{"compound": "B-Ta2O5", "system": "point defect Gd_Ta", "method": "DD-RSH-CAM", "PL FWHM (300 K, electron capture, initial charge -1) [eV]": 0.81}
{"compound": "hexagonal La2O3", "system": "point defect Rh_La", "method": "hybrid DFT (HSE06)", "emission linewidth at room temperature for hole capture by the -2 charge state [eV]": 0.62}
{"compound": "ferroelectric LiNbO3", "space_group": "R3c", "system": "In on Nb's site", "method": "DD-RSH-CAM", "remark": "a charge may not be stable", "PL FWHM (300 K, electron capture, initial charge -1) [eV]": 0.83}
{"compound": "bromellite (BeO)", "system": "point defect Mo_Be", "method": "DD-RSH-CAM", "PL FWHM (300 K, electron capture, initial charge +2) [eV]": 0.97}
{"compound": "h-BN", "space_group": "P63/mmc", "system": "As on B's site", "method": "DD-RSH-CAM", "remark": "a charge may not be stable", "PL FWHM (300 K, electron capture, initial charge +1) [eV]": 0.72}
{"compound": "m-ZrO2", "system": "point defect Au_Zr", "method": "DD-RSH-CAM", "emission linewidth at room temperature for hole capture by the -2 charge state [eV]": 0.77}
{"compound": "4H-SiC", "space_group": "P63mc", "system": "Er on Si's site, on the 2a site with 4 C neighbours at a mean 1.88 Å", "method": "DD-RSH-CAM", "remark": "this method missed its lab check on levels", "PL FWHM (300 K, electron capture, initial charge 0) [eV]": 0.47}
{"compound": "rhombohedral MoS2", "system": "point defect C_S, Wyckoff 3a site, 3-fold coordinated by Mo, mean neighbour distance 2.40 Å", "method": "hybrid DFT (HSE06)", "PL FWHM (300 K, electron capture, initial charge 0) [eV]": 0.27}
{"compound": "wurtzite AlN", "space_group": "P63mc", "system": "Mo on Al's site", "method": "hybrid DFT (HSE06)", "emission linewidth at room temperature for hole capture by the 0 charge state [eV]": 0.63}
{"compound": "cubic diamond (C)", "system": "point defect Y_C", "method": "DD-RSH-CAM", "remark": "not converged with the cell's size; this method missed its lab check on levels", "PL FWHM (300 K, electron capture, initial charge 0) [eV]": 0.40}